Relaxed structures from a DFT study of interstitial H near the interface of Al2O3 on As-terminated GaAs(001)

They can include metastable forms and reference structures, such as a clean host or a free molecule. Learned potentials proposed many of the starting structures, and made any amorphous part.

A periodic cell (Al112As112Ga96H9O156, charge +1), relaxed in HSE06:
485
Lattice="11.3358 11.3358 0 -11.3358 11.3358 0 -0.0883 -0.3394 31.3893" pbc="T T T"
As -1.707 3.473 0.013
As -1.709 14.818 0.043
As 1.114 6.516 0.247
As 3.637 14.841 0.248
As 1.111 17.843 0.246
As -3.772 7.34 0.316
As -7.708 14.867 0.258
As -3.791 18.677 0.298
As 0.869 11.748 0.377
As -10.468 11.753 0.383
H 0.044 5.464 0.5
H 0.04 16.79 0.493
As -1.003 21.367 0.545
As -1.004 10.03 0.55
As -6.47 10.161 0.736
As 4.862 10.16 0.729
As -4.766 11.932 0.911
As 6.572 11.923 0.904
Ga -2.742 5.287 1.391
Ga -2.759 16.639 1.395
Ga -0.172 2.544 1.62
Ga -0.173 13.873 1.63
Ga 2.712 5.286 1.685
Ga -5.954 14.026 1.743
Ga 5.396 14.011 1.748
Ga 2.714 16.61 1.676
Ga 0.048 8.071 1.795
Ga 0.044 19.41 1.791
Ga -5.436 8.187 1.879
Ga 5.897 8.184 1.872
Ga -8.575 11.03 1.879
Ga 2.759 11.027 1.876
Ga -2.756 10.947 2.073
Ga 8.583 10.943 2.073
As 4.238 6.749 3.042
As -4.264 15.322 2.993
As 7.079 15.319 2.991
As 4.239 18.078 3.035
As 1.326 3.866 3.146
As -1.485 6.687 3.111
As 1.331 15.198 3.145
As -1.487 18.026 3.109
As 1.446 9.49 3.239
As 1.446 20.824 3.235
As -7.207 12.514 3.274
As -1.399 12.507 3.292
As 4.128 12.51 3.273
As 9.938 12.51 3.285
As -4.187 9.546 3.449
As 7.146 9.545 3.444
Ga -5.686 16.672 4.502
Ga 5.653 16.67 4.5
Ga -0.059 5.302 4.566
Ga 2.873 8.081 4.621
Ga 0.005 10.976 4.629
Ga -2.93 13.92 4.577
Ga 8.409 13.915 4.579
Ga -0.059 16.64 4.56
Ga 2.872 19.413 4.616
Ga 0.005 22.314 4.625
Ga -2.779 8.049 4.717
Ga -5.73 11.048 4.659
Ga 5.608 11.046 4.659
Ga -8.623 13.886 4.684
Ga 2.717 13.884 4.686
Ga -2.779 19.388 4.716
As -1.481 3.933 6.031
As -4.303 6.689 6.044
As 1.398 6.693 6.003
As -7.119 9.568 6.035
As 4.218 9.57 6.038
As -4.286 12.464 6.029
As 7.05 12.462 6.029
As -7.11 15.294 5.998
As -1.48 15.27 6.027
As 4.229 15.294 5.998
As -4.303 18.027 6.043
As 1.398 18.028 6
As -1.395 9.555 6.057
As -9.963 12.397 6.078
As 1.374 12.397 6.08
As -1.396 20.893 6.055
Ga -2.857 11 7.434
Ga 8.48 10.999 7.435
Ga -5.715 13.868 7.441
Ga 5.622 13.867 7.442
Ga 0.019 19.469 7.448
Ga -0.07 2.486 7.457
Ga -2.881 5.311 7.488
Ga 2.811 5.326 7.468
Ga 0.019 8.132 7.451
Ga -5.69 8.162 7.452
Ga 5.647 8.162 7.453
Ga -8.529 10.981 7.483
Ga 2.808 10.982 7.485
Ga -0.07 13.824 7.455
Ga -2.88 16.648 7.485
Ga 2.811 16.662 7.466
As 1.377 3.894 8.867
As -1.438 6.746 8.86
As 4.221 6.761 8.881
As 1.397 9.549 8.888
As -4.271 9.582 8.863
As 7.066 9.582 8.864
As -7.102 12.428 8.864
As -1.462 12.406 8.887
As 4.235 12.428 8.866
As 9.873 12.405 8.889
As -4.297 15.24 8.895
As 1.377 15.23 8.865
As 7.038 15.238 8.897
As -1.438 18.083 8.859
As 4.22 18.096 8.88
As 1.396 20.884 8.887
Ga -0.045 5.313 10.287
Ga -2.853 8.155 10.289
Ga 2.808 8.157 10.327
Ga -5.673 11.024 10.288
Ga -0.042 10.956 10.29
Ga 5.664 11.024 10.29
Ga -8.533 13.823 10.298
Ga -2.882 13.822 10.314
Ga 2.803 13.824 10.297
Ga 8.453 13.82 10.316
Ga -5.693 16.687 10.301
Ga -0.045 16.651 10.285
Ga 5.641 16.687 10.3
Ga -2.853 19.49 10.289
Ga 2.806 19.492 10.326
Ga -0.043 22.291 10.291
As -1.501 3.946 11.717
As -4.252 6.738 11.73
As 1.381 6.706 11.717
As -7.103 9.614 11.693
As -1.474 9.564 11.735
As 4.235 9.613 11.694
As -9.951 12.371 11.681
As 1.386 12.372 11.681
As -7.111 15.274 11.703
As -1.5 15.284 11.717
As 4.224 15.274 11.703
As 1.379 18.043 11.718
As -4.251 18.073 11.732
As -1.475 20.899 11.736
As -4.257 12.403 11.758
As 7.078 12.401 11.76
Ga -0.092 2.448 13.022
Ga -0.09 13.787 13.021
Ga -0.082 8.086 13.112
Ga -5.654 8.222 13.076
Ga 5.683 8.221 13.08
Ga -8.508 11.011 13.147
Ga 2.83 11.011 13.146
Ga -5.655 13.902 13.114
Ga 5.68 13.902 13.114
Ga -0.085 19.421 13.115
Ga -2.894 5.326 13.25
Ga 2.798 5.309 13.165
Ga -2.85 10.981 13.222
Ga 8.485 10.978 13.224
Ga 2.797 16.645 13.163
Ga -2.894 16.663 13.253
As 1.355 3.769 14.444
As 1.358 15.106 14.446
As 4.29 6.809 14.496
As 1.372 9.501 14.462
As -7.089 12.528 14.5
As 4.248 12.527 14.502
As 4.288 18.146 14.493
As 1.367 20.837 14.463
As -4.307 9.544 14.624
As 7.029 9.543 14.63
As -1.39 12.428 14.556
As 9.943 12.426 14.559
As -1.435 6.727 14.671
As -4.302 15.219 14.7
As 7.033 15.22 14.697
As -1.437 18.065 14.678
Ga -0.118 5.034 15.914
Ga 2.821 8.171 15.903
Ga 0.102 10.969 15.919
Ga -5.687 11.13 15.918
Ga 5.651 11.131 15.922
Ga -0.115 16.371 15.915
Ga 2.819 19.506 15.9
Ga 0.097 22.305 15.924
Ga -8.549 13.835 16.006
Ga 2.789 13.834 16.009
Ga -5.852 16.649 16.029
Ga 5.485 16.652 16.022
Ga -2.8 8.226 16.123
Ga -2.799 13.766 16.109
Ga 8.53 13.763 16.11
Ga -2.804 19.563 16.137
As 1.924 6.064 17
As 1.928 17.401 17.005
As -7.667 10.2 17.147
As -1.8 10.178 17.145
As 3.674 10.2 17.153
As 9.534 10.181 17.158
As 3.68 4.365 17.442
As -9.478 11.932 17.412
As 1.859 11.929 17.413
As 3.687 15.702 17.441
As -1.211 3.588 17.525
As -4.279 6.682 17.502
As -1.204 14.925 17.527
As -4.282 18.013 17.517
As -4.304 12.348 17.57
As 7.028 12.351 17.576
H -5.398 13.427 17.774
H 5.931 13.43 17.769
H 1.462 6.335 18.414
H 1.472 17.673 18.422
Al -2.643 5.205 18.594
Al -2.631 16.546 18.596
Al -1.304 9.84 19.403
Al -1.311 21.181 19.419
Al 4.23 10.248 19.494
Al -7.116 10.26 19.485
O -1.61 6.113 19.699
Al -4.945 7.405 19.704
Al 6.393 7.384 19.731
O -1.596 17.45 19.704
O -0.447 8.332 19.954
O -6.283 8.734 20.009
O 5.056 8.718 20.008
O -0.445 19.674 19.961
O -2.929 10.135 20.121
O 8.4 10.135 20.14
O -6.05 11.616 20.085
O 5.294 11.606 20.107
O -3.159 4.34 20.168
O 2.224 7.48 20.246
O -8.774 10.3 20.19
O 2.569 10.293 20.184
Al -4.069 11.473 20.238
O -3.15 15.68 20.164
Al 7.263 11.468 20.269
O -8.618 13.323 20.279
O 2.729 13.314 20.275
O 2.224 18.821 20.266
O -6.219 6.26 20.413
Al 1.181 9.066 20.395
O 0.057 10.647 20.413
Al -9.864 11.905 20.415
Al 1.478 11.896 20.393
O -5.863 14.575 20.426
O 5.484 14.557 20.41
Al 1.176 20.411 20.403
O 0.051 21.989 20.435
O 5.121 6.25 20.464
O 0.252 1.96 20.616
O 0.35 4.63 20.634
O -3.079 12.941 20.559
O 8.253 12.936 20.582
Al -6.901 13.122 20.572
Al 4.441 13.112 20.584
O 0.262 13.292 20.609
O 0.362 15.967 20.648
Al 3.934 7.545 20.703
Al -7.396 7.552 20.699
O 2.835 4.675 20.821
Al 1.544 5.902 20.801
O 7.741 7.748 20.799
O -3.606 7.753 20.79
Al -4.091 14.405 20.809
Al 7.247 14.4 20.829
O 2.843 16.001 20.798
Al 1.559 17.234 20.813
Al -1.456 4.762 20.924
Al -1.756 7.424 20.915
Al 1.534 14.592 20.936
Al -1.448 16.098 20.928
Al -1.749 18.76 20.924
Al 1.524 3.263 20.951
Al 4.586 4.687 21.133
Al 4.599 16.022 21.052
Al -1.355 1.66 21.296
Al -1.354 12.997 21.279
Al -3.466 9.258 21.832
Al 7.871 9.251 21.855
O -1.652 3.271 22.071
O -1.741 8.903 22.144
O -4.148 10.927 22.095
O 7.198 10.93 22.128
O -1.638 14.604 22.063
O -1.6 6.061 22.175
O 1.053 9.047 22.17
O -1.576 17.397 22.182
O -1.735 20.243 22.153
O 1.052 20.383 22.18
O 1.771 11.942 22.277
O -9.57 11.96 22.293
O -6.927 13.013 22.344
O -7.55 7.705 22.442
O 3.765 7.73 22.436
Al -0.41 10.12 22.369
O 4.393 13.034 22.362
Al -0.412 21.464 22.383
O 1.328 6.365 22.52
O -1.194 11.738 22.491
O 10.143 11.747 22.517
O 1.389 17.681 22.548
O -4.326 14.248 22.586
O 6.995 14.239 22.615
O 4.885 15.894 22.77
O 1.467 3.444 22.898
O 1.496 14.768 22.896
O -6.496 15.843 22.851
Al 2.072 7.912 23.01
O -7.288 10.207 23.044
O 4.158 10.249 22.992
Al -7.942 11.732 23.026
Al 3.392 11.716 23.016
Al 2.087 19.262 23.004
O -4.662 8.546 23.166
O 6.687 8.526 23.169
Al -6.4 8.814 23.276
Al 4.947 8.805 23.266
Al -2.769 3.063 23.418
Al -5.89 13.951 23.431
Al -2.768 14.401 23.406
Al 5.442 13.911 23.474
Al 1.34 1.802 23.578
Al 1.339 13.119 23.555
Al 1.309 5.058 23.71
Al -3.825 11.568 23.721
Al 7.52 11.576 23.749
Al 1.33 16.365 23.718
Al -1.793 5.942 23.896
Al -1.782 17.269 23.904
O -0.147 10.319 24.18
O -2.699 12.885 24.215
O 8.641 12.895 24.245
O -0.139 21.65 24.193
O -2.854 4.521 24.356
O -5.316 12.27 24.357
O 6.021 12.315 24.394
O -2.83 15.845 24.362
Al 4.659 16.45 24.419
O -2.6 7.39 24.458
O -2.689 10.42 24.544
Al -1.298 11.739 24.506
Al 10.051 11.746 24.541
O -8.587 12.49 24.497
O 2.733 12.463 24.493
O -2.567 18.726 24.46
O -0.028 1.792 24.629
Al 4.607 5.05 24.585
O 2.765 5.594 24.589
O 8.653 10.428 24.568
O -0.04 13.127 24.591
O 2.828 16.846 24.644
O -0.241 5.372 24.657
O 2.06 8.482 24.665
O -0.212 16.696 24.658
O 2.043 19.727 24.695
Al -4.579 7.693 24.804
Al 6.75 7.664 24.811
O -6.414 8.228 24.943
O 4.935 8.235 24.935
O -6.35 14.658 24.948
O 4.858 14.745 24.936
O -5.068 5.945 25.012
O -5.042 17.268 25.007
Al -2.213 8.901 25.322
Al -2.213 20.231 25.329
Al 0.775 9.515 25.386
Al 0.777 20.824 25.384
Al -3.817 4.91 25.82
Al -7.856 9.046 25.798
Al 3.488 8.988 25.789
Al -3.833 16.228 25.823
O -7.054 10.611 25.968
O 4.237 10.585 25.956
Al -5.699 11.721 25.998
Al 5.604 11.672 26.004
Al -8.456 11.888 26.173
Al 2.838 11.866 26.175
O -3.759 8.532 26.254
O 7.581 8.522 26.255
O -0.611 8.75 26.282
O -9.378 10.316 26.329
Al 2.673 17.47 26.334
O -0.603 20.08 26.294
Al -0.01 1.974 26.412
Al 2.743 6.025 26.376
O 1.897 10.345 26.385
Al -0.032 13.316 26.359
O 4.162 5.037 26.474
Al -0.506 5.12 26.497
O 10.308 11.844 26.512
O -1.037 11.854 26.499
Al -0.516 16.45 26.498
O -2.348 5.621 26.602
O 4.212 16.518 26.621
O -2.342 16.949 26.596
Al -6.584 14.727 26.721
Al 4.751 14.668 26.712
O 1.721 1.851 26.821
O 4.457 12.844 26.809
O -6.859 12.865 26.833
O 1.688 13.193 26.819
O -4.331 11.41 26.935
O 6.981 11.386 26.93
O 6.522 15.209 26.932
O 1.147 16.954 26.948
O -0.714 3.463 26.97
O 1.148 5.61 26.956
O 3.171 7.678 26.955
O -0.707 14.793 26.962
O -4.766 15.179 26.962
O 3.195 19.045 26.974
H 4.812 16.992 27.208
Al -3.613 8.418 27.98
Al 7.717 8.412 27.98
Al -0.214 8.692 28.101
Al -0.219 20.026 28.111
Al -1.016 11.645 28.267
Al 10.338 11.647 28.281
Al -2.503 5.667 28.383
O -7.569 14.494 28.414
O 3.842 14.53 28.364
Al -2.503 16.999 28.371
O -3.921 6.752 28.471
O -3.907 18.082 28.48
Al 1.757 2.365 28.558
O -0.78 5.512 28.631
O -1.924 8.607 28.613
Al -4.387 11.478 28.648
Al 6.944 11.474 28.644
Al 1.632 13.652 28.569
O -0.777 16.854 28.625
O -1.927 19.947 28.617
O -0.111 1.768 28.709
O 1.046 7.626 28.67
Al 2.968 7.716 28.747
O 0.198 10.347 28.657
Al -6.876 12.742 28.741
Al 4.444 12.752 28.74
O -0.159 13.103 28.749
Al -4.515 14.918 28.734
Al 6.792 14.932 28.726
O 1.049 18.958 28.668
O 0.216 21.679 28.654
Al 2.955 19.061 28.777
O -2.889 4.05 28.868
Al 1.059 5.746 28.892
O -2.843 15.369 28.875
Al 1.053 17.075 28.909
O -6.183 11.106 28.995
O 5.139 11.117 28.995
O -5.091 13.277 28.987
O 6.238 13.284 28.958
Al -0.757 3.534 29.051
O 1.083 3.898 29.127
O 2.921 5.907 29.06
O -2.534 11.343 29.114
O 8.806 11.348 29.111
O -8.655 12.23 29.068
O 2.659 12.249 29.057
Al -0.81 14.882 29.075
O 1.068 15.226 29.125
O 2.92 17.242 29.065
O -4.226 9.534 29.217
O 7.105 9.543 29.209
O -6.493 7.799 29.283
O 4.844 7.803 29.278
O 5.645 16.253 29.347
O -8.389 9.44 29.381
O 2.948 9.44 29.36
O -5.664 16.206 29.391
Al 3.913 4.498 29.623
Al -9.577 10.762 29.568
Al 1.755 10.75 29.556
Al 3.9 15.824 29.638
Al 6.11 6.584 29.731
Al -6.57 9.559 29.737
Al 4.761 9.557 29.728
Al -5.21 6.609 29.765
Al -2.539 9.724 29.962
Al 8.789 9.727 29.962
H -4.473 11.762 30.845
H 6.856 11.772 30.837

A periodic cell (Al112As112Ga96H9O156, charge -1), relaxed in HSE06:
485
Lattice="11.3358 11.3358 0 -11.3358 11.3358 0 -0.0883 -0.3394 31.3893" pbc="T T T"
As -1.739 14.839 0.08
As -1.767 3.428 0.224
As 3.648 14.917 0.225
As 1.138 6.545 0.299
As -3.854 7.288 0.287
As -7.709 14.883 0.273
As 1.1 17.87 0.259
As -3.802 18.688 0.324
As 0.821 11.732 0.406
As -10.475 11.768 0.377
H 0.069 5.488 0.537
H 0.029 16.819 0.514
As -1.031 21.395 0.531
As -1.051 10.018 0.567
As -6.48 10.161 0.72
As 4.846 10.177 0.728
As -4.782 11.935 0.918
As 6.551 11.954 0.901
Ga -2.777 16.653 1.416
Ga -2.8 5.32 1.453
Ga -0.197 13.875 1.643
Ga -0.145 2.53 1.724
Ga 2.722 5.297 1.71
Ga -5.961 14.034 1.749
Ga 5.363 14.047 1.728
Ga 2.708 16.633 1.67
Ga 0.029 8.079 1.823
Ga 0.023 19.429 1.788
Ga -5.46 8.179 1.863
Ga 5.883 8.206 1.876
Ga -8.584 11.033 1.865
Ga 2.737 11.036 1.882
Ga -2.782 10.949 2.086
Ga 8.566 10.969 2.062
As -4.276 15.327 3.014
As 7.041 15.322 3.029
As -1.505 6.701 3.144
As 4.239 6.763 3.067
As 1.322 15.208 3.143
As -1.5 18.045 3.124
As 4.219 18.091 3.055
As 1.349 3.879 3.193
As 1.431 20.838 3.239
As 1.432 9.499 3.26
As -7.215 12.512 3.277
As -1.419 12.504 3.308
As 4.113 12.528 3.268
As 9.926 12.49 3.334
As -4.211 9.536 3.448
As 7.137 9.567 3.446
Ga -5.691 16.678 4.516
Ga 5.625 16.679 4.518
Ga -0.071 5.31 4.58
Ga 2.861 8.089 4.631
Ga -0.009 10.984 4.641
Ga -2.942 13.922 4.586
Ga 8.392 13.922 4.592
Ga -0.067 16.647 4.556
Ga 2.854 19.424 4.62
Ga -2.798 8.063 4.733
Ga -5.741 11.045 4.656
Ga 5.592 11.063 4.652
Ga -8.614 13.878 4.708
Ga 2.7 13.893 4.684
Ga -2.795 19.404 4.718
Ga -0.002 22.303 4.652
As -1.491 3.936 6.043
As 1.389 6.699 6.017
As -7.131 9.574 6.044
As 4.211 9.582 6.043
As -4.298 12.462 6.035
As 7.035 12.466 6.041
As -7.11 15.298 6.017
As -1.487 15.277 6.032
As 4.208 15.297 6.013
As 1.385 18.033 6.008
As -4.318 6.695 6.059
As -1.408 9.563 6.072
As -9.968 12.397 6.095
As 1.364 12.406 6.087
As -4.309 18.037 6.054
As -1.407 20.89 6.077
Ga -2.867 11.007 7.441
Ga 8.468 11.005 7.44
Ga -5.717 13.869 7.45
Ga 5.61 13.874 7.448
Ga -0.077 2.491 7.462
Ga -2.89 5.317 7.493
Ga 2.803 5.329 7.474
Ga 0.01 8.138 7.458
Ga -5.702 8.169 7.458
Ga 5.637 8.172 7.455
Ga -8.534 10.984 7.493
Ga 2.8 10.99 7.486
Ga -0.079 13.832 7.458
Ga -2.885 16.654 7.487
Ga 2.797 16.668 7.473
Ga 0.01 19.467 7.459
As 1.37 3.897 8.874
As -1.443 6.749 8.867
As 4.214 6.767 8.884
As -4.278 9.586 8.87
As 1.391 9.554 8.892
As 7.058 9.586 8.87
As -7.106 12.431 8.873
As -1.469 12.412 8.893
As 4.227 12.432 8.872
As 9.866 12.409 8.894
As -4.299 15.244 8.9
As 1.367 15.235 8.873
As 7.031 15.242 8.902
As -1.445 18.082 8.869
As 4.211 18.101 8.886
As 1.39 20.884 8.893
Ga -0.05 5.317 10.291
Ga -2.857 8.16 10.29
Ga 2.802 8.162 10.33
Ga -5.676 11.029 10.294
Ga -0.047 10.961 10.291
Ga 5.658 11.028 10.292
Ga -8.537 13.828 10.301
Ga -2.886 13.827 10.318
Ga 2.797 13.829 10.299
Ga 8.447 13.824 10.318
Ga -5.698 16.693 10.299
Ga -0.051 16.653 10.291
Ga 5.637 16.693 10.301
Ga -2.86 19.494 10.291
Ga 2.802 19.496 10.331
Ga -0.048 22.293 10.29
As -1.506 3.949 11.72
As -4.254 6.742 11.729
As 1.378 6.709 11.72
As -7.104 9.616 11.696
As -1.475 9.565 11.737
As 4.23 9.617 11.697
As -9.954 12.373 11.679
As 1.382 12.375 11.681
As -7.113 15.28 11.702
As -1.505 15.288 11.72
As 4.222 15.279 11.7
As 1.377 18.045 11.719
As -4.258 18.079 11.732
As -1.477 20.899 11.734
As -4.258 12.405 11.76
As 7.076 12.403 11.76
Ga -0.096 2.447 13.018
Ga -0.092 13.791 13.017
Ga -0.083 8.088 13.117
Ga -5.651 8.226 13.077
Ga 5.68 8.227 13.083
Ga -8.51 11.014 13.145
Ga 2.827 11.016 13.147
Ga -5.655 13.907 13.111
Ga 5.677 13.906 13.109
Ga -0.084 19.424 13.113
Ga 2.799 5.314 13.167
Ga -2.849 10.982 13.223
Ga 8.483 10.976 13.222
Ga -2.898 16.671 13.25
Ga 2.799 16.651 13.162
Ga -2.899 5.331 13.251
As 1.357 3.767 14.435
As 1.358 15.11 14.434
As 4.289 6.815 14.501
As 1.374 9.501 14.463
As -1.388 12.43 14.549
As -7.087 12.529 14.491
As 4.246 12.533 14.494
As 4.293 18.149 14.486
As 1.371 20.838 14.458
As -4.303 9.546 14.626
As 7.029 9.545 14.63
As 9.945 12.419 14.551
As -1.439 6.73 14.674
As -4.302 15.225 14.691
As 7.029 15.223 14.69
As -1.439 18.071 14.67
Ga -0.119 5.029 15.904
Ga 2.83 8.186 15.914
Ga 0.108 10.977 15.915
Ga -5.679 11.141 15.914
Ga 5.655 11.145 15.915
Ga -0.113 16.378 15.902
Ga 2.83 19.514 15.894
Ga 0.101 22.3 15.923
Ga -8.548 13.83 15.998
Ga 2.786 13.841 16.002
Ga -5.843 16.655 16.027
Ga 5.478 16.65 16.022
Ga -2.801 8.229 16.137
Ga -2.8 13.769 16.099
Ga 8.522 13.753 16.092
Ga -2.797 19.566 16.137
As 1.924 6.061 16.989
As 1.922 17.417 16.982
As -7.646 10.202 17.147
As -1.798 10.193 17.139
As 3.686 10.216 17.157
As 9.541 10.179 17.163
As 3.683 4.364 17.427
As -9.467 11.924 17.401
As 1.864 11.939 17.403
As 3.671 15.713 17.436
As -1.209 3.57 17.5
As -4.287 6.671 17.5
As -1.187 14.916 17.503
As -4.256 18.001 17.51
As -4.302 12.367 17.558
As 7.03 12.36 17.564
H -5.398 13.448 17.743
H 5.937 13.446 17.745
H 1.443 6.309 18.404
H 1.471 17.712 18.388
Al -2.64 5.189 18.564
Al -2.605 16.528 18.597
Al -1.282 9.861 19.399
Al -1.294 21.166 19.427
Al -7.088 10.238 19.496
Al 4.255 10.27 19.506
O -1.577 6.104 19.627
Al -4.939 7.369 19.722
Al 6.417 7.389 19.718
O -1.569 17.429 19.7
O -0.414 8.339 19.895
O -0.435 19.651 19.946
O -6.273 8.698 19.988
O 5.085 8.727 19.983
O -3.133 4.338 20.145
O -2.915 10.129 20.102
O 8.414 10.135 20.137
O -6.018 11.603 20.085
O 5.319 11.627 20.118
O 2.263 7.489 20.195
O -8.754 10.256 20.162
O 2.587 10.304 20.177
O -8.587 13.294 20.24
O -3.118 15.658 20.152
Al -4.049 11.458 20.277
Al 7.276 11.463 20.322
O 2.749 13.308 20.279
O 2.236 18.769 20.251
O 5.146 6.251 20.44
Al 1.204 9.07 20.37
O 0.081 10.649 20.412
Al -9.831 11.865 20.406
Al 1.504 11.897 20.444
O -5.83 14.57 20.412
Al 1.199 20.362 20.402
O 0.088 21.953 20.42
O -6.192 6.242 20.481
O 5.501 14.582 20.466
O 0.284 1.927 20.61
O 0.393 4.611 20.565
O -3.054 12.925 20.563
O 8.261 12.938 20.582
Al -6.872 13.117 20.564
Al 4.46 13.132 20.62
O 0.283 13.281 20.625
O 0.394 15.941 20.634
Al 1.595 5.886 20.716
Al -7.391 7.531 20.707
Al 3.965 7.553 20.678
O 2.879 4.652 20.763
Al -1.72 7.425 20.841
O -3.572 7.74 20.758
O 7.76 7.74 20.789
Al -4.061 14.392 20.809
Al 1.56 3.241 20.9
Al -1.414 4.753 20.869
Al 7.272 14.415 20.851
O 2.886 15.988 20.868
Al -1.411 16.079 20.931
Al 1.585 17.201 20.866
Al -1.731 18.738 20.922
Al 1.563 14.576 20.985
Al 4.621 4.686 21.122
Al 4.631 16.028 21.207
Al -1.336 1.647 21.289
Al -1.326 12.979 21.299
Al -3.439 9.229 21.834
Al 7.891 9.235 21.866
O -1.618 3.27 22.036
O -1.526 6.082 22.084
O -1.705 8.892 22.094
O 1.074 9.03 22.145
O -4.105 10.911 22.1
O 7.213 10.914 22.135
O -1.619 14.588 22.065
O -1.717 20.213 22.137
O -1.568 17.377 22.176
O 1.075 20.326 22.174
O -9.5 11.914 22.26
O 1.803 11.956 22.304
O -6.915 13.047 22.333
O 1.408 6.342 22.432
O -7.556 7.726 22.435
O 3.798 7.723 22.409
Al -0.387 10.102 22.376
O 4.397 13.059 22.389
Al -0.381 21.415 22.368
O -1.172 11.713 22.501
O 10.158 11.694 22.465
O -4.302 14.249 22.582
O 7.035 14.275 22.628
O 1.36 17.646 22.571
O 1.523 3.422 22.836
O -6.472 15.855 22.843
O 4.184 10.238 22.918
O -7.117 10.255 22.9
O 1.526 14.757 22.912
O 4.921 15.874 22.918
Al 2.104 7.892 22.967
Al -7.873 11.72 23.022
Al 3.434 11.712 23.049
O -4.631 8.52 23.137
Al 2.096 19.198 23.053
O 6.704 8.512 23.167
Al -6.372 8.806 23.249
Al 4.962 8.801 23.265
Al -2.723 3.089 23.419
Al -5.865 13.959 23.427
Al -2.745 14.39 23.411
Al 1.394 1.775 23.506
Al 5.45 13.993 23.486
Al 1.387 5.047 23.624
Al 1.388 13.128 23.618
Al -3.813 11.552 23.734
Al -1.71 6.007 23.798
Al 7.501 11.576 23.768
Al 1.426 16.346 23.807
Al -1.74 17.256 23.907
O -0.136 10.274 24.192
O -2.685 12.87 24.211
O 8.665 12.883 24.187
O -0.146 21.61 24.17
O -2.711 4.59 24.289
O -5.314 12.268 24.34
O -2.528 7.42 24.409
O 5.999 12.295 24.36
O -2.804 15.834 24.361
O 0.002 1.715 24.499
O -0.138 5.457 24.524
O 8.654 10.414 24.547
Al -1.284 11.717 24.526
Al 10.053 11.712 24.462
O 2.717 12.356 24.541
O -8.566 12.478 24.479
O -2.534 18.716 24.455
Al 4.636 5.053 24.588
O 2.789 5.567 24.575
O 2.068 8.409 24.631
O -2.676 10.405 24.55
O -0.025 13.09 24.611
O 2.867 17.087 24.588
Al 4.716 16.416 24.694
O -0.186 16.679 24.667
O 2.089 19.863 24.671
Al -4.568 7.696 24.796
Al 6.765 7.655 24.811
O 4.934 8.195 24.919
O -6.37 8.268 24.928
O -6.318 14.661 24.946
O -4.963 5.973 25
O 4.883 14.638 24.998
O -5.015 17.258 25.006
Al -2.191 8.888 25.336
Al -2.191 20.226 25.321
Al 0.781 9.419 25.372
Al 0.791 20.867 25.403
H 2.352 14.804 25.704
Al -3.641 5.005 25.77
Al 3.481 8.944 25.796
Al -7.826 9.005 25.792
Al -3.804 16.218 25.821
O 4.241 10.536 25.919
O -7.099 10.607 25.917
Al -5.738 11.709 25.971
Al 5.528 11.74 25.977
Al -0.019 1.982 26.249
O 7.597 8.511 26.246
Al 2.786 11.728 26.216
Al -8.489 11.893 26.175
Al -0.439 5.105 26.295
O -3.726 8.499 26.254
O -0.605 8.723 26.294
O -0.594 20.103 26.297
Al 2.738 5.994 26.372
O 1.928 10.163 26.41
O -9.437 10.377 26.403
Al -0.032 13.287 26.38
Al 2.76 17.395 26.388
O 4.175 5.034 26.463
O -1.079 11.849 26.522
O 10.315 11.862 26.463
Al 3.836 14.615 26.469
Al -0.474 16.436 26.49
O 4.182 16.395 26.542
O -0.686 3.477 26.636
O -2.146 5.736 26.598
O -2.321 16.934 26.596
Al -6.56 14.728 26.726
O 1.662 1.848 26.822
O 4.262 12.786 26.818
O -6.89 12.853 26.811
O 6.967 15.255 26.829
O -4.369 11.389 26.903
O 6.911 11.396 26.883
O 1.129 5.597 26.965
O 3.172 7.634 26.962
O 1.584 12.905 26.966
O -0.674 14.783 26.97
O -4.745 15.182 26.963
O 1.143 17.011 26.973
O 3.181 19.051 26.969
Al -3.594 8.349 27.983
Al 7.722 8.419 27.975
Al -0.217 8.686 28.11
Al -0.217 20.069 28.111
Al 10.288 11.713 28.233
Al -1.028 11.655 28.296
Al -2.45 5.554 28.353
O -7.434 14.519 28.404
O 3.507 14.452 28.372
Al -2.499 16.988 28.365
O -3.853 6.681 28.478
Al 6.834 14.905 28.509
O -3.89 18.09 28.492
Al 1.549 2.311 28.565
O -1.925 8.617 28.624
Al -4.405 11.479 28.614
Al 6.884 11.508 28.589
Al 1.65 13.643 28.646
O -1.93 19.992 28.609
O 1.022 7.592 28.676
O 0.184 10.343 28.68
Al 4.378 12.744 28.705
Al -6.894 12.76 28.721
Al -4.516 14.912 28.737
O -0.792 16.864 28.663
O 1.035 18.999 28.699
O 0.177 21.742 28.662
O -0.259 1.859 28.761
Al 2.941 7.686 28.754
O -0.217 13.112 28.84
Al 2.956 19.063 28.756
O -0.794 5.432 28.898
Al 1.026 5.699 28.892
O 6.161 13.298 28.866
O -2.841 15.359 28.882
Al 1.034 17.088 28.891
O -2.822 3.957 28.966
O -6.202 11.115 28.99
O 5.105 11.109 28.983
O -5.071 13.259 28.97
O 2.9 5.877 29.063
O -2.569 11.331 29.113
O 8.754 11.394 29.06
O -8.706 12.273 29.061
Al -0.819 14.882 29.103
O 2.89 17.25 29.054
O 1.069 3.867 29.215
O -4.256 9.495 29.191
O 7.091 9.55 29.194
O 2.639 12.214 29.204
O 1.015 15.232 29.162
O 5.641 16.159 29.25
O -6.489 7.775 29.269
O 4.834 7.791 29.289
Al -0.85 3.583 29.401
O -8.374 9.449 29.372
O 2.918 9.405 29.384
O -5.638 16.219 29.421
Al -9.575 10.76 29.542
Al 3.894 15.817 29.508
Al 3.932 4.494 29.617
Al 1.73 10.726 29.599
Al -5.233 6.508 29.661
Al 6.122 6.596 29.74
Al -6.534 9.536 29.708
Al 4.735 9.552 29.72
Al -2.573 9.713 29.949
Al 8.773 9.789 29.919
H 6.828 11.796 30.831
H -4.483 11.766 30.856
